Zn$_2$AgLa in R3m | vdW-DF-C09 | density of states N(E) averaged over approximately E$_F$ ± 0.2 eV: 0.783 states/eV per atom | mean Fermi velocity ⟨v$_F$⟩: 3.680 10⁵ m/s
AlAg$_2$Ba in R-3m | vdW-DF3-opt2 | density of states N(E) averaged over approximately E$_F$ ± 0.2 eV: 0.583 states/eV per atom | mean Fermi velocity ⟨v$_F$⟩: 5.582 10⁵ m/s